DFT results

LaSc26Bi13 (Amm2); r2SCAN+rVV10; ΔE_f -0.66 eV atom⁻¹
ZrNbAl6 (Cmmm); r²SCAN; elastic shear modulus 104 GPa; Young's modulus (Y) 243 GPa